First-principles data

AcSbF₈ (P2₁/m) by r2SCAN -> EFG tensor eigenvalue Vzz for Ac 24.5 ×10²¹ V/m², Ac quadrupolar asymmetry parameter ηQ 0.77, EFG tensor eigenvalue Vzz for Sb -5.92 ×10²¹ V/m², Sb quadrupolar asymmetry parameter ηQ 0.23, magnitude of e²qQ/h at the Sb site 77.7 MHz, highest ν_NQR(Sb) 23.1 MHz